Within hybrid DFT (HSE06), a neutral P interstitial in La2RuPt3P4 [P-4m2, no. 115] (30-atom cell) is found to have an electronic DOS in a window of about ±0.4 eV centered on the Fermi energy of 0.248 states/eV per atom.